| compound | space group | method | density of states at the Fermi energy [per eV per atom] |
|---|---|---|---|
| Sc3Ni4Zn4 | #71 | r2SCAN | 0.50 |
| SrPt2Zn2 | P4/nmm | r2SCAN | 0.31 |
| Mg2Ir2In | #127 | r2SCAN | 0.18 |
| AgCoMnCl6 | #163 | r2SCAN+U | 0.31 |
| SrPd3In3 | P63/m | r2SCAN | 0.26 |
| Ca2Pt | #225 | r2SCAN | 0.22 |
| Ti2MnPt2CuGa2 | #115 | r2SCAN | 0.47 |
| La4Bi2AsSe | #10 | r2SCAN+rVV10 | 0.31 |
| Ca4Ga2Sn5 | #10 | r2SCAN | 0.27 |
| Y2CuAu | #38 | r2SCAN | 0.74 |
| SrAg2In2 | #139 | r2SCAN | 0.43 |
| Sc5Ru2 | C2/c | r2SCAN | 0.83 |